Phosphorus in an interstitial position (Pᵢ) in Al (space group Fm-3m) (under 1 bar of P2, if no compound forms) was studied in r2SCAN+rVV10 on rescaled r2SCAN geometries (remark: not checked against measurements), where its common logarithm of the equilibrium P-to-host atom ratio in solid solution at 100 °C equals -24.6, its common logarithm of the equilibrium P-to-host atom ratio in solid solution at 400 °C equals -15.3 and its common logarithm of the equilibrium P-to-host atom ratio in solid solution at 800 °C equals -11.0.